initially bare cubic TaN(100), then modified (added F: 2.6 per nm²), recoil ejection of F from the surface, momentum imparted along the outward normal to the topmost atom, F, held to the surface by 1 F-Ta bond, 0.77 nm² surface cell at 0 K
functional: r²SCAN molecular dynamics
remark: not checked against measurements
est. post-escape outward K.E. of F (recoil energy 8.91 eV): 2.75 eV